{"compound": "N3 Y1 Zr2", "space_group": "I4/mmm, #139", "system": "Fe interstitial (Fe_i)", "method": "LDA", "binding energy of one added Fe atom [eV]": -4.82, "volume that one added Fe atom takes up [Å³]": 14.4, "change of the cell's net moment with one Fe atom added [μB]": 0.00}